Computed values

We ran r²SCAN on TiV2Co6Sn3 [Immm] (P = 16 GPa) and found that its magnetic moment per atom is 0.67 μB/atom.
We ran rVV10 on VTe2 [P-6m2] and found that its magnetic moment per atom is 0.31 μB/atom.
When L10 NiPt [P4/mmm] is calculated with HSE, the magnetic moment per atom is 0.77 μB/atom. In the lab, NiPt (disordered, Fm-3m) shows a saturation moment per atom of 0.25 μB (disordered, vibrating sample magnetometer).
When Sr2Fe2OS2Cl2 [I4/mmm] is calculated with LDA, the magnetic moment per atom is 0.88 μB/atom.